Calculated properties

At the PBEsol+DMFT level, a neutral Ti vacancy in TiMnGaC [P-6m2] (32-atom cell) shows a maximum long-time d-shell magnetic moment in the paramagnetic phase of 1.863 μ_B and a maximum instantaneous local moment of a d shell of 2.527 μ_B. According to PET-OMat-S (machine-learned potential), As substituting for N (site 1 of 2) in Ti2NbMo3N6 [R3] (1 in 24) has a substitution energy E_sub of 4.24 eV. According to LDA, a Te-for-At substitution in PbAt2 [C2/m, no. 12] (1 of 24 replaced) has a calculated largest gap near E_F of 1.225 eV and a calculated energy separation between the highest filled and lowest empty states of 0.000 eV. At the PBEsol level, the (11-20) facet of silver bromide AgBr3 [R-3m, no. 166] (d_slab = 8.4 Å) shows an EA of 5.37 eV. According to PBEsol, the (11-20) facet of molybdenum gallium carbide Mo2GaC [R3m, no. 160] (d_slab = 9.0 Å) has a surface energy per unit area of 2.56 J m-2. At the LDA level, the (11-20) facet of strontium gold phosphide SrAuP [P-6m2, no. 187] (d_slab = 4.3 Å) (remark: doubtful: it includes the strain energy of another functional's geometry) shows a surface energy per unit area of 1.17 J m-2. According to HSE06, the (10-10) facet of gallium aluminum carbide GaAl2C [P6_3/mmc, no. 194] (d_slab = 10.6 Å) has an E_vac − E_F of 4.11 eV. According to PBEsol, the (001) surface of TlO4Br [Pnma] (11.4 Å film) has a valence band maximum below the vacuum level of 7.55 eV. At the HISS level, the titanium chromium telluride TiCr2Te6 [C2/m, no. 12] shows a magnetic moment of 0.60 Bohr magnetons per atom. At the HSE06 level, a neutral Mg self-interstitial in magnesium cadmium telluride MgCd5Te6 [P2, no. 3] (24-atom simulation cell) (remark: doubtful) shows a total magnetization of the cell of 0.246 μ_B and a maximum local spin moment of 0.014 μ_B. At the LDA level, N substituting for O in a sheet of CdSn2O2Br2 (10% N) shows an EA of 5.81 eV. At the HSE06 level, the (10-10) surface of Co2Ga2Ge [P-3m1] (13.7 Å film) (remark: doubtful: it includes the strain energy of another functional's geometry) shows a surface energy per unit area of 1.89 J m-2. At the MACE-MPA-0 (machine-learned potential) level, the barium iridium gallium oxide BaIrGaO6 [P312, no. 149] shows a stiffness matrix element C44 of 26.89 GPa, a ν (Hill average) of 0.340, a longitudinal wave velocity of the polycrystalline aggregate of 4.330 km s⁻¹, a transverse wave speed c_T in a polycrystalline solid of 2.133 km s⁻¹ and a Debye temperature Θ_D from the average sound velocity of 285.6 K. At the r2SCAN+D3(BJ) level, a neutral Sn-site vacancy in HfSnS2Te2 [P-3m1, no. 164] (24-atom simulation cell) shows a density of electronic states g(E) within roughly 0.4 eV on either side of the Fermi level of 0.208 states/eV per atom. At the LDA level, the (110) facet of cesium gold carbide CsAuC2 [P4/mmm, no. 123] (d_slab = 16.7 Å) shows a valence band maximum below the vacuum level of 4.83 eV. At the r²SCAN level, the rubidium lithium cadmium sulfide RbLiCdS2 [I-4m2, no. 119] shows an a-axis lattice constant of 4.196 Å and a c lattice constant of 13.85 Å. According to LDA, the (101) surface of CaAu4Ag2 [I4/mmm] (8.5 Å film) (remark: doubtful: it includes the strain energy of another functional's geometry) has a surface energy per unit area of 1.29 J m-2. At the r²SCAN level, the (100) facet of NbMo4 intermetallic [I4/m, no. 87] (d_slab = 3.5 Å) shows a mean nearest-neighbor separation of 2.437 Å, a separation of the film's two opposite outermost atomic planes of 1.907 Å and a shortest interatomic distance of 2.388 Å. At the HSEsol level, Bi substituting for Pd in PdNiGe [P4/nmm] (1 in 8) shows a density of electronic states g(E) within roughly 0.4 eV on either side of the Fermi level of 0.294 states/eV per atom. At the LDA level, Pd substituting for Cu (next to 8 Al, 5 Cu and 1 Ir) in IrCo4Cu3Al8 [Pmm2] (1 in 6) (remark: doubtful: it includes the strain energy of another functional's geometry) shows a substitution energy E_sub of -1.37 eV. According to PBEsol, Ti3RhCo4Ir4 intermetallic [P2/m, no. 10] has a bulk modulus of 278 GPa. At the PBEsol level, a Cl-for-S substitution (next to 3 Sn) in a sheet of TaSn2S4Se2 (1 of 12 replaced) shows an E_vac − E_F of 5.24 eV. According to r2SCAN+rVV10, the (101) surface of V4CrIr5 [P4/mmm] (10.7 Å film) (remark: doubtful: it includes the strain energy of another functional's geometry) has a surface energy per unit area of 3.31 J m-2. According to WC, P substituting for Se (next to 1 Rh and 2 Sb) in a sheet of RhSbSe4 (1 in 24) has a valence band maximum below the vacuum level of 5.50 eV. At the r²SCAN level, the (001) facet of PdAu2Al6 intermetallic [Immm, no. 71] (d_slab = 12.6 Å) shows a density of electronic states g(E) within roughly 0.2 eV on either side of the Fermi level of 0.372 states/eV per atom. At the r²SCAN level, the (0001) facet of TiCo3 intermetallic [P6_3/mmc, no. 194] (d_slab = 10.3 Å) (remark: doubtful) shows a surface energy per unit area of 2.39 J m-2. According to LDA, a Lu-for-Sr substitution in strontium zinc fluoride SrZnF4 [C2/c, no. 15] (1 of 4 replaced) (remark: doubtful) has a total magnetization of the cell of 0.000 μ_B and a maximum local spin moment of 0.000 μ_B. According to r²SCAN, the strontium bismuth niobium oxide Sr2BiNbO6 [R3, no. 146] has an a-axis lattice constant of 5.883 Å and a c lattice constant of 15.53 Å. At the HSE06 level, Ga3BP4 [Amm2, no. 38] shows a calculated largest gap near E_F of 1.589 eV and a calculated energy separation between the highest filled and lowest empty states of 1.589 eV. According to HSE06, the (010) facet of WSb2S [C2/m, no. 12] (d_slab = 6.4 Å) has an E_vac − E_F of 4.18 eV. At the HSE06 level, the (100) facet of silver sulfide Ag2S3 [Fdd2, no. 43] (d_slab = 12.0 Å) shows an EA of 4.11 eV. According to PBEsol, MgCu3O4 [Pm-3m] has a bulk modulus of 194 GPa.